First-principles data

gaseous VMe4
functional: PBE0-D3(BJ)
μ: 0.00 D
HOMO energy level: -6.35 eV
calculated HOMO–LUMO gap: 4.24 eV
ZPE: 359.5 kJ mol⁻¹
standard entropy S° at 298 K: 414 J/(mol K)
harmonic wavenumber of the strongest infrared band: 604 1/cm

gaseous Te(SH)2⁺, doublet, cation of: bis(sulfanyl)tellurium
functional: ωB97X-D3(BJ)
zero-point vibrational energy: 0.524 eV
ω_min (harmonic): 130 1/cm
highest harmonic vibrational frequency: 2719 1/cm

the aqueous cleavage of the Si-H bond of Si(OH)3-H by OH⁻, 3 further explicit waters, etchant at 1 mol/L, associative path
functional: PBE0-D3(BJ)/SMD//B3LYP-D4
remark: this method missed its lab check
ΔG(separated reactants → reactant complex) at 25 °C: -9.0 kJ mol⁻¹
Gibbs free energy of the first transition state (Si-O bond formation) relative to the separated reactants at 25 °C: 40.1 kJ mol⁻¹
Gibbs free energy at 25 °C of adduct intermediate Int1 referenced to the infinitely separated reactants: 15.4 kJ mol⁻¹
Gibbs free energy of TS2 (Si–H bond cleavage) relative to the separated reactants at 25 °C: 42.2 kJ mol⁻¹
second-intermediate free energy referenced to the free reactants (bond broken, entering group bonded to the centre, 25 °C): -2.0 kJ mol⁻¹
free energy of the H-transfer transition state TS3 relative to the isolated reactants at 25 °C: 1.1 kJ mol⁻¹

4H-SiC, Si-site Cr, 4H polytype, charge +1, spin 1/2, on the hexagonal site of Si, about C1 symmetry, nucleus: Si with 4 C at 1.88 to 1.90 Å, 3.1 Å from the atom with the most spin, mean of 2 alike
functional: r²SCAN on HSE06 geometries
remark: the isotropic part lacks core polarization
isotropic hyperfine constant a(²⁹Si): -33.3 MHz
²⁹Si anisotropic hyperfine parameter b (with A∥ = a + 2b): -2.40 MHz